Crystal, Symmetry, Theory, Result, observed
LiTiPd, "P4/nmm, tetragonal", BEEF-vdW, density 5.75 g/cm³; electronic DOS g(E_F) 0.52 per eV per atom, -
IrBiSb, "P21/c, monoclinic", hybrid DFT (HSE06), calculated smallest valence-to-conduction band separation at the same k-point 0.61 eV; calculated energy gap including spin-orbit interaction 0.28 eV, -
NH4In4I5, "P-4, tetragonal", DFT (r2SCAN), density 4.71 g/cm³; energy above the convex hull of competing phases 35 meV per atom; cohesive energy per atom 2.63 eV per atom, -
Sr16PaRuTa6O24N8, "P1, triclinic", DFT (r2SCAN), mean atomic volume 15 Å³/atom, -
lithium rhenate(VII) (LiReO4), "P3121, trigonal", DFT (r2SCAN), rigidity modulus 4 GPa; Young's modulus E 10 GPa, -
Tc3C2, "P-6m2, hexagonal", DFT (r2SCAN), density 9.89 g/cm³; energy above the convex hull of competing phases 39 meV per atom; cohesive energy per atom 6.84 eV per atom; electronic DOS g(E_F) 0.32 per eV per atom, -
RbNaNi2Rh2AlSi3, "P4mm, tetragonal", r2SCAN+rVV10, formation energy from the elements -0.4 eV per atom, -
Fe5Al3, "Cmmm, orthorhombic", DFT (r2SCAN), largest site-resolved magnetic moment 2.75 Bohr magnetons; spontaneous magnetization 1.44 T; abs((N_↑ − N_↓)/(N_↑ + N_↓)) at E_F 34 %; magnetic energy difference ΔE = E_other − E_FM (lowest-energy other order) 59 meV per magnetic atom, -
RbBaBiF6, P3, r2SCAN+U, bulk elastic modulus 50 GPa, -
Mg9S8Cl14, "P-1, triclinic", DFT (r2SCAN), bulk elastic modulus 19 GPa, -
Ca2Fe2O5, Ima2, DFT (r2SCAN), rigidity modulus 61 GPa; Young's modulus E 159 GPa, -
vanadyl molybdate (VMoO5), "Pnma, orthorhombic", hybrid DFT (HSE06), calculated energy band gap 1.7 eV, "VMoO5 (P4/n): optical gap = 0.9 eV (direct allowed plot, lower of two edges, photoacoustic spectroscopy)"
YAl3S6, "P-31c, trigonal", DFT (r2SCAN), formation energy from the elements -1.5 eV per atom, -
ordered Na0.75Li0.25DyPd6O8, "Imm2, orthorhombic", hybrid DFT (HSE06), density 8.39 g/cm³; energy above the convex hull of competing phases 5 meV per atom, -
NaSr5Zn6O12, P21, DFT (r2SCAN), density 5.34 g/cm³; energy above the convex hull of competing phases 28 meV per atom; cohesive energy per atom 4.33 eV per atom; electronic DOS g(E_F) 0.24 per eV per atom, -
LiSr2BiSe, P63/mmc, an optimally tuned hybrid with spin-orbit coupling, calculated energy band gap 1.3 eV, -